Within r2SCAN on HSE06 geometries, an Al_Si-Al_Si pair in sinoite (Si₂N₂O) (charge +1, spin 3/2, about C1 symmetry, nucleus: O with 2 Si at 1.61 to 1.65 Å, 4.16 Å from the atom with the most spin) (remark: in a test radical the isotropic part was over 25% off the all-electron value) is found to have an isotropic part of the ¹⁷O hyperfine tensor of -3.79 MHz and a ¹⁷O dipolar hyperfine coupling T (A∥ = a_iso + 2T) of -2.13 MHz.